Simulation summary

Within r2SCAN, Ag at the (11-23)[1-100] symmetric tilt grain boundary in hcp Ru (substituting on the most open Ru site, one solute atom per 0.83 nm²) (remark: this method missed its lab check) is found to have an E_seg relative to a substitutional site in bulk Ru (negative if bound) of -1.25 eV.